Calculated properties

At the r2SCAN meta-GGA level, Na2NpSnS4 [P2/m] shows an average Bader volume of Na of 9.7 Å³, an average Bader volume of Np of 19.5 Å³, an average Bader volume of Sn of 21.9 Å³ and an average Bader volume of S of 32.2 Å³.
According to r2SCAN+rVV10, In2UCl4F2 [C2/m] has an average Bader volume of In of 29.2 Å³, an average Bader volume of U of 18.4 Å³, an average Bader volume of Cl of 29.7 Å³ and an average Bader volume of F of 15.8 Å³.
At the r2SCAN meta-GGA level, silver monofluoride [Pmmn] shows an average Bader volume of Ag of 16.9 Å³ and an average Bader volume of F of 11.7 Å³.
At the r2SCAN meta-GGA level, La6AgGa2 [Immm] shows an average Bader volume of La of 31.2 Å³, an average Bader volume of Ag of 38.3 Å³ and an average Bader volume of Ga of 29.7 Å³.
At the r2SCAN meta-GGA level, Li4AlOsO6 [C2] shows an average Bader volume of Li of 2.9 Å³, an average Bader volume of Al of 3.2 Å³, an average Bader volume of Os of 10.6 Å³ and an average Bader volume of O of 13.0 Å³.
According to r2SCAN meta-GGA, SrAu [Cmcm] has an average Bader volume of Sr of 21.1 Å³ and an average Bader volume of Au of 37.9 Å³.
According to r2SCAN+U, CoTiF6 [C2/m] has an average Bader volume of Co of 9.1 Å³, an average Bader volume of Ti of 6.5 Å³ and an average Bader volume of F of 15.0 Å³.
According to r2SCAN meta-GGA, Ca2Cu5Au5 [Pmmm] has an average Bader volume of Ca of 13.7 Å³, an average Bader volume of Cu of 14.8 Å³ and an average Bader volume of Au of 21.9 Å³.
According to r2SCAN+rVV10, K4H2S [I41/amd] has an average Bader volume of K of 24.0 Å³, an average Bader volume of H of 22.5 Å³ and an average Bader volume of S of 45.0 Å³.
According to r2SCAN meta-GGA, TiWRe [Cmcm] has an average Bader volume of Ti of 9.2 Å³, an average Bader volume of W of 16.5 Å³ and an average Bader volume of Re of 20.4 Å³.
According to r2SCAN meta-GGA, TiPt6Al [P4/mmm] has an average Bader volume of Ti of 8.7 Å³, an average Bader volume of Pt of 17.5 Å³ and an average Bader volume of Al of 5.4 Å³.
At the r2SCAN meta-GGA level, La2AgGa7 [P-4m2] shows an average Bader volume of La of 23.3 Å³, an average Bader volume of Ag of 21.4 Å³ and an average Bader volume of Ga of 19.4 Å³.
According to r2SCAN meta-GGA, Pt4CuZn5 [P4/mmm] has an average Bader volume of Pt of 18.2 Å³, an average Bader volume of Cu of 12.9 Å³ and an average Bader volume of Zn of 10.5 Å³.
At the r2SCAN+rVV10 level, La4BiAsTe2 [P2/m] shows an average Bader volume of La of 24.5 Å³, an average Bader volume of Bi of 44.4 Å³, an average Bader volume of As of 37.3 Å³ and an average Bader volume of Te of 43.6 Å³.
At the r2SCAN meta-GGA level, Fe3PdSb8 [P2/m] shows an average Bader volume of Fe of 13.3 Å³, an average Bader volume of Pd of 19.1 Å³ and an average Bader volume of Sb of 24.7 Å³.
According to r2SCAN+rVV10, CsPOS2 [Immm] has an average Bader volume of Cs of 37.9 Å³, an average Bader volume of P of 7.0 Å³, an average Bader volume of O of 17.1 Å³ and an average Bader volume of S of 36.2 Å³.
According to r2SCAN meta-GGA, LaPd6Au6 [Immm] has an average Bader volume of La of 20.2 Å³, an average Bader volume of Pd of 15.7 Å³ and an average Bader volume of Au of 19.6 Å³.
According to r2SCAN meta-GGA, Pd2PtAg2Au2 [C2/m] has an average Bader volume of Pd of 15.5 Å³, an average Bader volume of Pt of 17.9 Å³, an average Bader volume of Ag of 14.8 Å³ and an average Bader volume of Au of 17.8 Å³.
According to r2SCAN meta-GGA, Nb4Cr3Ru [Pmmm] has an average Bader volume of Nb of 15.1 Å³, an average Bader volume of Cr of 13.8 Å³ and an average Bader volume of Ru of 19.1 Å³.
At the r2SCAN meta-GGA level, CrFe14Ge [Cmmm] shows an average Bader volume of Cr of 11.0 Å³, an average Bader volume of Fe of 11.8 Å³ and an average Bader volume of Ge of 14.8 Å³.
At the r2SCAN+rVV10 level, CsHg2S2Cl [Pmmn] shows an average Bader volume of Cs of 36.8 Å³, an average Bader volume of Hg of 26.1 Å³, an average Bader volume of S of 29.3 Å³ and an average Bader volume of Cl of 37.2 Å³.
At the r2SCAN+rVV10 level, RbHgGeSe3 [C2/m] shows an average Bader volume of Rb of 28.1 Å³, an average Bader volume of Hg of 28.5 Å³, an average Bader volume of Ge of 17.2 Å³ and an average Bader volume of Se of 35.4 Å³.
According to r2SCAN meta-GGA, HfNiRuAl [F-43m] has an average Bader volume of Hf of 12.4 Å³, an average Bader volume of Ni of 15.4 Å³, an average Bader volume of Ru of 22.8 Å³ and an average Bader volume of Al of 7.6 Å³.
At the r2SCAN+rVV10 level, C7H6AgF3N2O2 [P-1] shows an average Bader volume of Ag of 21.4 Å³, an average Bader volume of C of 8.3 Å³, an average Bader volume of O of 15.8 Å³, an average Bader volume of N of 13.2 Å³, an average Bader volume of H of 4.9 Å³ and an average Bader volume of F of 14.7 Å³.
At the r2SCAN meta-GGA level, LaPt6Ge3Si [P-6m2] shows an average Bader volume of La of 19.6 Å³, an average Bader volume of Pt of 19.0 Å³, an average Bader volume of Ge of 13.5 Å³ and an average Bader volume of Si of 9.3 Å³.
According to r2SCAN meta-GGA, SnTa3S8 [P63mc] has an average Bader volume of Sn of 19.1 Å³, an average Bader volume of Ta of 12.2 Å³ and an average Bader volume of S of 26.7 Å³.
At the r2SCAN+rVV10 level, RbBrCl [I4/mmm] shows an average Bader volume of Rb of 28.0 Å³, an average Bader volume of Br of 39.0 Å³ and an average Bader volume of Cl of 33.9 Å³.
According to r2SCAN meta-GGA, ZrCuSiAs-type LaMnAsO has an average Bader volume of La of 20.0 Å³, an average Bader volume of Mn of 13.9 Å³, an average Bader volume of As of 29.5 Å³ and an average Bader volume of O of 13.5 Å³.
At the r2SCAN meta-GGA level, CaMnTa2N4 [Cmcm] shows an average Bader volume of Ca of 11.1 Å³, an average Bader volume of Mn of 8.9 Å³, an average Bader volume of Ta of 10.9 Å³ and an average Bader volume of N of 12.3 Å³.
At the r2SCAN meta-GGA level, HfNiSi2 [Immm] shows an average Bader volume of Hf of 13.3 Å³, an average Bader volume of Ni of 12.1 Å³ and an average Bader volume of Si of 15.3 Å³.
According to r2SCAN+rVV10, Ba8Rh2Au [C2/m] has an average Bader volume of Ba of 48.7 Å³, an average Bader volume of Rh of 41.2 Å³ and an average Bader volume of Au of 48.9 Å³.
According to r2SCAN+rVV10, dipotassium hexabromoosmate [I4/mmm] has an average Bader volume of K of 22.5 Å³, an average Bader volume of Os of 15.3 Å³ and an average Bader volume of Br of 34.6 Å³.